Simulation summary

a Si dangling bond (backed by three N) with added NH2 near the interface of Si3N4 on the polar faces of Al0.25Ga0.75N, 1.0 Å into the amorphous Si3N4 from interface 2, the N face, (000-1), of Al0.25Ga0.75N against Si3N4
functional: hybrid DFT (HSE06)
remark: one site in one model; the site was built around H, so may be tight; a lower structure may be missing; not checked against measurements
E_b (positive if bound) relative to an isolated NH₂ radical at fixed charge 0: 4.24 eV
binding energy (positive if bound) relative to a free NH₂ radical, Fermi level at the VBM of Al₀.₂₅Ga₀.₇₅N: 1.01 eV
binding energy relative to an isolated NH₂ radical (positive if bound), E_F at the middle of the Al₀.₂₅Ga₀.₇₅N gap: 2.87 eV
binding energy relative to the gas-phase NH₂ radical (positive when bound), Fermi energy at the CBM of Al₀.₂₅Ga₀.₇₅N: 3.96 eV